Calculated properties

r²SCAN+rVV10 run on La3ZrSb5 (P63/mcm) finished: magnetization M = 0.00 μ_B/atom
r²SCAN+rVV10 run on KZnP (P6₃/mmc) finished: theoretical E_g^dir = 1.37 eV
r2SCAN run on Zn₃RuS₈ (R-3) finished: density = 4.55 g/cm³, cohesive energy per atom = 3.38 eV/atom
optB86b-vdW run on Li₂BiSeBr₃ (R3m) finished: density = 4.62 g/cm³
r2SCAN run on InTi₄N₃ (R-3m) finished: formation enthalpy = -1.57 eV/atom
r²SCAN+rVV10 run on Ni6SnSe2 (I-4m2) finished: solar absorptivity of a planar surface = 37 %, localized surface plasmon resonance quality factor −ε_1/ε_2 at 633 nm = 0.68, R at 633 nm = 66 %, luminous transmittance in daylight (10 nm film) = 34 %, reflectance difference between polarizations at 633 nm = 2 points, second-highest principal plasma energy divided by the highest = 1
r²SCAN+rVV10 run on Lu₂TcAl (Fm-3m) finished: magnetization M = 0.00 μ_B/atom
PBEsol run on B1 ZnO finished: theoretical E_g^dir = 2.31 eV; vs expt.: ZnO (P63mc): band gap = 3.37 eV (300 K)